Computed values

According to r2SCAN+D4, Mg8SbAs3N2 (Amm2) has a computed band gap of 0.00 eV.

According to HSE06+D3, an ultrathin sheet of rhombohedral Se$_{2}$V (No. 160) (1-layer) has a computed band gap of 1.01 eV.

According to DFT-PBEsol, a (110) slab of C$_{5}$Ti$_{6}$ (≈9-Å-thick layer) has a computed band gap of 0.00 eV.

According to DFT-HSE06, Y2NiZnO6 (R-3) has a computed band gap of 2.73 eV.

At the DFT (LDA) level, orthorhombic FeMnPt$_{2}$ (No. 65) shows a computed band gap of 0.00 eV.

At the HSE06+D3(BJ) level, an ultrathin sheet of monoclinic PtS$_{6}$SnV (No. 8) (1-layer) shows a computed band gap of 0.43 eV.

At the DFT-PBEsol level, the (11$\bar{2}$0) facet of hexagonal C$_{2}$CuGaNb$_{4}$ (No. 187) (slab thickness = 4.7 Å) shows a computed band gap of 0.00 eV.

According to DFT-HSE06, orthorhombic Cr$_{5}$InV$_{6}$ (No. 71) has a computed band gap of 0.00 eV.